Computed values

According to r2SCAN+rVV10, ordered TiNiGe0.75Si1.25 [Pm, #6] has a N(E) within ~0.4 eV of EF of 0.588 states/eV per atom.
At the rVV10 level, As(S) (site 1 of 4) in WVS4 [P-3m1, #164] (sublattice concentration 1/24) shows a N(E) within ~0.4 eV of EF of 0.320 states/eV per atom, a spin polarization near the Fermi level of -7.87 %, a M_tot per cell of 4.854 Bohr magnetons and a maximum local spin moment of 0.785 Bohr magnetons.
At the HSEsol level, Hf3C2Sb [P6_3/mmc, #194] shows a N(E) within ~0.4 eV of EF of 0.291 states/eV per atom.
According to LDA, Va(C)^{×} in Ti5CN4 [I4/mmm, #139] (periodic cell with 50 atoms) has a N(E) within ~0.4 eV of EF of 0.400 states/eV per atom.
According to HSE06, a sheet of TaSnSSe3 has a N(E) within ~0.4 eV of EF of 0.270 states/eV per atom.
At the HSE12 level, Te(S) (site 1 of 2) in 4Hb-tantalum(IV) sulfide (sublattice concentration 1/24) shows a N(E) within ~0.4 eV of EF of 0.402 states/eV per atom.
At the HSE06 level, a neutral Ti-on-Zn antisite in Ti2ZnAl [P4/mmm] (32-atom cell) shows a N(E) within ~0.4 eV of EF of 0.701 states/eV per atom.
At the PBEsol level, Ti5Ge [C2/m, #12] shows a N(E) within ~0.4 eV of EF of 1.276 states/eV per atom.
At the MS0 level, hexagonal molybdenum phosphide shows a N(E) within ~0.4 eV of EF of 0.378 states/eV per atom.
At the PBEsol level, Mo(Cr) in NbCrPt6 [P4/mmm, #123] (sublattice concentration 1/4) shows a N(E) within ~0.4 eV of EF of 0.808 states/eV per atom, a spin polarization near the Fermi level of 43.63 %, a M_tot per cell of 12.81 Bohr magnetons and a maximum local spin moment of 3.413 Bohr magnetons.
At the LDA level, Sn(Si)^{×} in Zr5Sn3Si [P6_3/mcm, #193] (periodic cell with 36 atoms) shows a N(E) within ~0.4 eV of EF of 0.599 states/eV per atom.
According to WC, MgTiFe4 [F-43m, #216] (remark: doubtful) has a N(E) within ~0.4 eV of EF of 0.922 states/eV per atom, a spin polarization near the Fermi level of -9.87 % and a maximum local spin moment of 1.876 Bohr magnetons.
At the MS2 level, Ta4Cr7Mo [P2/m, #10] (distant pair) shows a N(E) within ~0.4 eV of EF of 0.962 states/eV per atom.
At the r2SCAN level, LaAg2Al2 [Cmme] shows a N(E) within ~0.4 eV of EF of 0.548 states/eV per atom.
According to r2SCAN-L, Pt(i)^{×} in YPtAu2 [I-4m2, #119] (periodic cell with 36 atoms) has a N(E) within ~0.4 eV of EF of 0.375 states/eV per atom.
According to r2SCAN+SOC, Ti4CoCu3 [P4mm, #99] has a N(E) within ~0.4 eV of EF of 0.854 states/eV per atom.